Simulation summary

chalcopyrite zinc germanium nitride(110) surface, 8.0 Å thick film
functional: DFT (PBEsol)
ionization potential: 5.85 eV

VSe₂H, freestanding sheet
functional: TASK
ionization potential: 6.00 eV

rhombohedral In₄CdAs₄Se(11-20) surface (space group R3m), 8.6 Å thick film
functional: r²SCAN+rVV10
ionization potential: 5.27 eV

orthorhombic Al₂InAs₃(100) surface (space group Pmn2₁), 12.3 Å thick film
functional: HLE17
ionization potential: 6.44 eV

rhombohedral SrBaTe₂(11-20) surface (space group R-3m), 9.6 Å thick film
functional: r2SCAN meta-GGA
ionization potential: 4.30 eV

orthorhombic SnHfS₃Se(110) surface (space group Imm2), 5.2 Å thick film
functional: HSE12s
ionization potential: 6.50 eV

orthorhombic Cs₃H₂F(001) surface (space group Immm), 13.0 Å thick film
functional: DFT (PBEsol)
ionization potential: 2.92 eV

SnGe2 (space group C2/m), (100) surface, 9.0 Å film, hydrogen-capped
functional: WC
ionization potential: 4.63 eV

Zn2SnSiAs4 (space group I-42m), (100) surface, 8.5 Å film
functional: HSE06 hybrid DFT
ionization potential: 5.32 eV

monoclinic RhSbSe₄ (space group C2/m), freestanding sheet, 1-layer slab
functional: DFT-LDA
ionization potential: 5.74 eV

α-cristobalite germania(101) surface, 12.3 Å thick film
functional: r2SCAN meta-GGA
ionization potential: 8.79 eV

rhombohedral InKSbH(11-20) surface (space group R3m), 13.6 Å thick film
functional: MS-PBEl
ionization potential: 3.91 eV

epsilon-indium monoselenide, freestanding sheet, 3-layer-thick film
functional: r²SCAN+D3(BJ)
ionization potential: 5.77 eV

trigonal Be₂MgN₂(10-11) surface (space group P-3m1), 13.6 Å thick film
functional: DFT (PBEsol)
ionization potential: 4.05 eV

tetragonal AgLi₂AsS₄(100) surface (space group I-42m), 11.1 Å thick film
functional: sX-LDA
ionization potential: 6.62 eV

trigonal Cd₂RaAs₂(11-20) surface (space group P-3m1), 4.5 Å thick film
functional: DFT (PBEsol)
ionization potential: 3.91 eV